Computed values

| Compound | Symmetry | Functional | Remark | Result |
|---|---|---|---|---|
| In2GaAlO6 | P-6m2 | LDA | doubtful | hole effective mass mh* harmonically averaged over directions 1.809 m_e |
| Hf3GeO8 | P-43m | LDA | - | computed direct band gap 4.373 eV |
| MnFe2Pt4Ni5 | Pmm2 | LDA | - | magnetic moment 1.13 μB/atom |
| ordered Sn0.5Si0.5C | P63mc | PBE | without LO-TO splitting | ω_max(Γ) 857 cm⁻¹ |